Q: What does PBE give for Na2LiBi3S6 (#12)?
A: The calculated density is 5.111 g/cc, the ⟨dNN⟩ is 2.840 Å, the a-axis length is 7.012 Å, the unit-cell edge length b is 12.14 Å, the lattice parameter c is 7.062 Å and the β angle of the conventional unit cell is 109.4 degrees.

Task: estimate the PBE result for the (111) surface of L12 MnPt3 (Pm-3m) (4.5 Å film) (remark: doubtful).
Answer: spin polarization P close to the Fermi level 0.76 %

Task: estimate the MACE-MPA-0 (machine-learned potential) result for ordered AlAs0.125P0.375Sb0.5 (#160).
Answer: Hill-averaged shear modulus GH 29.06 GPa, VRH-averaged elastic modulus E 76.10 GPa, c11 110.2 GPa, c12 45.36 GPa, c13 41.34 GPa and c33 122.0 GPa

Measurements on HgTe (F-43m) find an ionisation energy of 5.5 eV (photoelectric threshold).
Q: What does PBEsol give for the (10-10) surface of wurtzite HgTe (P63mc) (12.0 Å film)?
A: The E_vac − E_VBM is 4.88 eV.

Task: estimate the HSE06@PBE result for chalcopyrite MgSiN2 (110) (#122) (14.7 Å slab).
Answer: electron affinity 2.18 eV

Task: estimate the HSE06@PBE result for a two-dimensional (2D) nanosheet of ordered InTe0.5Se0.5 (#156) (2-layer slab).
Answer: electron affinity 4.15 eV

Task: estimate the r²SCAN result for the neutral Si vacancy (VSi) (site 1 of 3) in Ru2Co3Si5 (#123) (40-atom supercell, referenced to the pure elements) (remark: doubtful: it includes the strain energy of another functional's geometry).
Answer: E_f -0.83 eV

Q: What does PBE give for Cd6Te5Se (#157)?
A: The lowest optical-branch frequency at the BZ center (negative for an imaginary mode) is 29.05 1/cm.

Q: What does PBEsol give for neutral antisite As on the P sublattice (AsP) (site 6 of 6) in ordered Al0.625In0.125Ga0.25P0.75As0.25 (#1) (32 atoms per supercell)?
A: The calculated largest eigenvalue gap in the neighborhood of the Fermi level is 1.401 eV and the calculated HOMO-LUMO gap is 1.401 eV.

Q: What does HSE06 give for the (11-20) surface of InGaAlAs3 (P3m1) (8.3 Å film)?
A: The calculated band gap is 1.83 eV.

Q: What does PBEsol give for Ag3W (#225) (remark: doubtful)?
A: The D(E) averaged from about 0.4 eV below to about 0.4 eV above EF is 0.824 states/eV per atom.

Task: estimate the PBEsol result for TiNiSi4 (11-20) (#166) (5.5 Å slab).
Answer: specific surface energy 1.70 J m-2